DFT results

We ran DD-r²SCAN on the Sb–F complex (Sb(Si)–F(i)) in diamond cubic silicon (space group Fd-3m) (total spin moment of 0 μB in the +2 charge state and 1 μB in the +1 charge state) (remark: one charge is never the lowest (negative U); the pair isn't bound at some charges; such barriers missed their lab check, and real ones can be far lower) and found that its classical barrier to hole trapping by the defect in charge state +1, from configuration-coordinate curves is 0.14 eV.

We ran r²SCAN on C trapped at a vacancy of Si in Mo3Si (space group Pm-3n) (C next to 6 Mo) and found that its energy quantum of the softest of the three localised carbon vibrations with the host held fixed is 20 meV, its second-lowest of the three local vibrational mode energies of C (host atoms fixed) is 27 meV and its vibrational quantum hν of C in a rigid host (stiffest of three modes) is 42 meV.

When C on Al's site next to La on Al's site in alpha-Al2O3 (space group R-3c) (charge -2, C1 symmetry, local vibrational mode: the 2nd highest of 2, mainly a stretch of O-C) is calculated with RPBE at r²SCAN's lattice (remark: its lab check passed, but had no case like this), the harmonic wavenumber is 935 cm-1.

When a Cl atom (bonded to Si; one of 2 alike) of intact adsorbed SiCl2 on amorphous HfO2 surface at a coverage of 6.7 OH per nm² (areal coverage of 0.84 per square nanometer) is calculated with HSE06 ΔSCF on r²SCAN+rVV10 geometries (remark: not checked against measurements; one small patch, and a learned potential made the glass; a bond of the surface opens), the ΔBE(Cl 2p3/2) vs. Cl bonded to Si in SiCl2(g) is -3.20 eV.